First-principles data

* CaMgSiO4 (P-1): DFT (r2SCAN) r2SCAN high-frequency relative permittivity 2.76
* Li8CeC (P4/nmm): DFT (r2SCAN) E_form -0.03 eV per atom
* Hf3CoB2 (Amm2): DFT (r2SCAN) maximum local magnetic moment 1.43 μB, Js 0.00 T, absolute DOS spin polarization at EF 0.0 %, energy change from FM to the most stable non-FM ordering -2 meV per magnetic atom
* MgPtSi (P21/c): DFT (r2SCAN) net magnetization 0.00 Bohr magnetons per atom
* NaHSO4 (P1): evGW0 calculated VBM–CBM gap 9.70 eV
* YAuO2 (R-3m): hybrid DFT (HSE06) calculated VBM–CBM gap 3.58 eV
* Cs2TeO3 (P-3): DFT (r2SCAN) E_form -1.62 eV per atom
* Li2AlB (F-43m): DFT (PBE) average volume per atom 10.7 Å3/atom
* Re4BC (P-6m2): DFT (r2SCAN) average volume per atom 11.7 Å3/atom
* Li2Mg2Mn3As4 (I-42m): DFT (r2SCAN) average volume per atom 20.2 Å3/atom
* K3NaW2Tc2O12 (P63/mmc): r2SCAN+rVV10 net magnetization 0.00 Bohr magnetons per atom
* Li2Mn3F8 (P-1): r2SCAN+U ΔV/V0 on Li insertion (V0 = volume of the Li-free host) 5.5 %, average potential vs. Li metal for complete Li removal 4.09 V, average binding energy of the Li atoms 4.09 eV per atom, energy above competing phases after complete Li removal 22 meV atom⁻¹, energy above hull (E_hull) of the Li-free host framework 22 meV atom⁻¹